{"compound": "hydroxylated monoclinic HfO2(-111), with 2.3 terminal OH and 2.3 bridging OH per nm²", "system": "Sn atom (bonded to 4 N, and to O of the surface) of intact adsorbed Sn(NMe2)4, coverage 0.76 per nm²", "method": "HSE06 ΔSCF on r²SCAN+rVV10 geometries", "remark": "its lab check passed, but had no case like this; its calibration, in a metal, may not carry over; at best metastable, as a reacted form is lower", "Sn 3d5/2 BE (vs. E_vac of the adsorbate-free surface, one-point calibration to experiment) [eV]": 491.38}
{"compound": "hydroxylated wurtzite ZnO(0001), with 5.6 bridging OH per nm²", "system": "Sn atom (in C2H7OSn; bonded to O and 2 C, and to O of the surface) of the adsorbed product of the step O-SnMe3* + H2O → O-SnMe2(OH)* + CH4 (earlier: SnMe4 binds at O-H and loses Me as CH4), coverage 0.92 per nm²", "method": "PBEsol ΔSCF on r²SCAN+rVV10 geometries", "remark": "its lab check passed, but had no case like this; the slab has an unscreened polarization field; the slab's own field lowers the top's lines by roughly 0.2 eV against the substrate's; its calibration, in a metal, may not carry over; the product may have lower forms", "Sn 3d5/2 BE (vs. E_vac of the adsorbate-free surface, one-point calibration to experiment) [eV]": 489.80}
{"compound": "clean rutile SnO2(110)", "system": "surface Sn atom (bonded to 5 O, and to O of the adsorbate; 1.4 Å below the adsorbate-free surface's top heavy atom; one of 2 alike) beside reacted acetylacetone (enol) (split into C5H7O2 (on Sn) and H (on O)), θ = 0.78 nm⁻²", "method": "r²SCAN ΔSCF on r²SCAN+rVV10 geometries", "remark": "its lab check passed, but had no case like this; its calibration, in a metal, may not carry over; other products may be lower", "Sn 3d5/2 BE (vs. E_vac of the adsorbate-free surface, one-point calibration to experiment) [eV]": 493.18}